At the HISS level, Ta at an interstitial site in monoclinic hafnium oxide [P2_1/c] (spin-polarized, total moment 1 μB at charge state +4 and 0 μB at charge state +3) (remark: the spin is unsure; an unsure charge correction; the host also self-traps holes; such values missed their lab check) shows an emission width at 0 K (hole capture at charge +3) of 0.50 eV.